First-principles data

Within LDA+SOC, the tetragonal SrPdMnGe2 (100) surface (space group I-4m2) (t_film = 4.3 Å) is found to have an average DOS within approximately ±0.2 eV of the Fermi level of 0.676 states/eV per atom, a largest single-site spin moment (m_max) of 3.290 Bohr magnetons and a maximum on-site orbital magnetic moment (absolute value) of 0.022 Bohr magnetons. orthorhombic SnGeSc4Te8 (space group C222) was studied in rSCAN (remark: doubtful: it includes the strain energy of another functional's geometry), where its ΔE_mix vs. I-4m2 GeSc2Te4 and I-4m2 SnSc2Te4 equals -1.908 meV atom⁻¹. Fe(Pd) in orthorhombic Pt5Pd2Zn (space group Pbam) (site fraction 1/8) was studied in DFT-r2SCAN, where its a-axis lattice constant equals 5.495 Å, its lattice constant b equals 11.01 Å, its unit cell dimension c equals 3.936 Å, its mean dopant-site bond length (CN = 12) equals 2.734 Å and its ΔV_atom/V_atom equals -0.391 %. Within DFT-HSE06, Al substituting for Cu in Cu3Sn (space group P63/mmc) (1 in 18) is found to have an average DOS within approximately ±0.4 eV of the Fermi level of 0.196 states/eV per atom. Mn(Fe) in orthorhombic FeAl3Si2 (space group Pbcn) (site fraction 1/4) was studied in DFT-r2SCAN, where its average DOS within approximately ±0.4 eV of the Fermi level equals 0.266 states/eV per atom. A slab model of the (010) surface of Ce2Ru2Al (thickness of about 10 Å, with substitution of the outermost Ce by Lu) was studied in DFT-PBEsol (remark: doubtful: the cells may differ in a second way, such as a distortion that only some of them made, so their differences needn't come from the stated change), where its mean nearest-neighbour (NN) spacing equals 2.603 Å, its separation of the outermost nuclei along the surface normal equals 7.341 Å and its nearest-neighbour separation between a substitutional atom and the host film equals 2.773 Å. Within r2SCAN+SOC, the orthorhombic Cs2PdS2 (010) surface (space group Immm) (t_film = 7.4 Å) is found to have an electron affinity χ of 2.12 eV. Zr3FeCo2Ga3 (space group P-62m) was studied in DFT-PBEsol, where its average DOS within approximately ±0.4 eV of the Fermi level equals 0.790 states/eV per atom, its degree of spin polarisation around E_F equals -3.83 %, its largest single-site spin moment (m_max) equals 0.716 Bohr magnetons and its ΔE_mix vs. P-62m ZrCoGa and P-62m ZrFeGa equals 2.976 meV atom⁻¹. monoclinic Y4InS2 (space group P21/m) was studied in DFT-PBEsol, where its average DOS within approximately ±0.4 eV of the Fermi level equals 0.628 states/eV per atom. the tetragonal CaTaNO2 (100) surface (space group I4/mcm) (t_film = 10.9 Å) was studied in HSEsol, where its electron affinity χ equals 3.00 eV. Neutral Zr(Si) (site 4 of 4) in monoclinic Zr3NbSi4C8 (space group Pm) (periodic cell with 32 atoms) was studied in DFT-PBEsol (remark: doubtful: the average over energy may be far from the value at the Fermi level itself, and can even change the other way), where its average DOS within approximately ±0.4 eV of the Fermi level equals 0.242 states/eV per atom. Within DFT-HSE06, the orthorhombic In5Ge (010) surface (space group Cmmm) (t_film = 8.2 Å) is found to have an average DOS within approximately ±0.2 eV of the Fermi level of 0.383 states/eV per atom. Within DFT-PBEsol, orthorhombic Ba5CaAs6 (space group Amm2) is found to have a ΔE_mix vs. P-62m CaAs and P-62m BaAs of 11.98 meV atom⁻¹. Within DFT-r2SCAN, neutral V(Pt) in triclinic PtInF6 (space group P-1) (periodic cell with 32 atoms) is found to have an average DOS within approximately ±0.4 eV of the Fermi level of 0.000 states/eV per atom. TaNb2Mo3Co15Pt3 (space group P1) was studied in DFT-PBEsol, where its average DOS within approximately ±0.4 eV of the Fermi level equals 0.843 states/eV per atom, its degree of spin polarisation around E_F equals -9.03 %, its largest single-site spin moment (m_max) equals 0.531 Bohr magnetons and its ΔE_mix vs. P1 TaMoCo5Pt and P1 NbMoCo5Pt equals -0.256 meV atom⁻¹. Na(Ca) in tetragonal CaPtAl (space group P4/nmm) (site fraction 1/8) was studied in DFT-PBEsol, where its average DOS within approximately ±0.4 eV of the Fermi level equals 0.481 states/eV per atom. rhombohedral Co2PdNi2 (space group R-3m) was studied in PET-OMat-S (machine-learned potential), where its E_form equals 0.06 eV atom⁻¹. monoclinic In2PSb (space group C2) was studied in DFT-HSE06, where its calculated energy gap equals 0.57 eV. A slab model of the (11-20) surface of Mg2PbS3 (about 8 Å thick, orientation given in the ordered crystal's axes, with zinc in place of the outermost lead) was studied in HSE03, where its calculated energy gap equals 1.90 eV. Within DFT-HSE06, the monoclinic Zn3SSe2 (010) surface (space group Cc) (t_film = 17.6 Å) is found to have a mean nearest-neighbour (NN) spacing of 2.367 Å, a slab thickness between the outermost nuclei of 16.23 Å and a min. internuclear distance of 2.272 Å. the rhombohedral B5P2AsSb2 (11-20) surface (space group R3m) (t_film = 6.9 Å) was studied in DFT-HSE06, where its calculated E_g (direct) equals 1.283 eV. monoclinic Ni2Pt2TiSi3 (space group P2) was studied in DFT-HSE06, where its average DOS within approximately ±0.4 eV of the Fermi level equals 0.329 states/eV per atom. Hf(Zr) in orthorhombic Zr2Zn3In3 (space group Pmmm) (site fraction 1/8) was studied in DFT-r2SCAN, where its energy of substitution equals 0.54 eV. Within DFT-PBEsol, tetragonal Fe3Co4 (space group I4/mmm) is found to have a lowest zone-center optical phonon frequency (negative if imaginary) of 133.8 1/cm.